{"compound": "Mo monomer on W(211)", "method": "DFT (PBEsol)", "nearest W neighbor distance in the transition-state geometry of the most favorable hop [Å]": 2.38, "saddle-point height over the outermost atom of the clean surface, lowest-energy hopping path [Å]": 1.10, "q_Bader(TS), lowest-barrier hop [e]": -0.07, "magnitude of the adatom's Hirshfeld magnetic moment (spin only) at the easiest hop's transition state [μB]": 0.00}
{"compound": "lone Mn adatom on the bare (001) facet of tetragonal W2N (isotypic with β-Mo2N)", "method": "rev-vdW-DF2", "remark": "the adatom is metastable, as it's lower once it enters or rearranges the surface; the surface is metastable, as it has a lower form", "minimum adatom–W distance in the ground-state adsorption geometry [Å]": 2.64, "elevation above the unadsorbed surface's outermost atom at the energetically lowest site [Å]": 1.33, "Bader charge at the lowest-energy site [e]": 0.11, "magnitude of the adatom's Hirshfeld magnetic moment (spin only) at the lowest-energy site [μB]": 3.63}